r²SCAN+rVV10 gives a surface Ga atom (bonded to 4 O, and to N of the adsorbate; 0.8 Å below the adsorbate-free surface's top heavy atom) beside intact adsorbed Zr(NMe2)4 on amorphous InGaZnO4 with 6.9 OH per nm² (coverage 0.86 per nm²) (remark: one small patch, and a learned potential made the glass; the surface is metastable, as it has a lower form; at best metastable, as a reacted form is lower) a shortest bond length Ga-O of 1.86 Å, a longest bond length Ga-O of 1.98 Å and a bond length Ga-N (to the adsorbate) of 2.00 Å.